tetragonal CaNiAuSi₂ [I-4m2, no. 119]; r²SCAN; nickel 3d occupation number per atom 9.0; DOS-weighted average of E − EF over occupied Ni 3d states -1.85 eV; gold 5d occupation number per atom 9.6; DOS-weighted average of E − EF over occupied Au 5d states -6.05 eV; silicon 3p occupation number per atom 3.4; DOS-weighted average of E − EF over occupied Si 3p states -3.64 eV
monoclinic Na₂In₂GeS₆ [Cc, no. 9]; r²SCAN+rVV10; sulfur 3p occupation number per atom 4.7; mean energy of the filled sulfur 3p states measured from the valence band edge -1.61 eV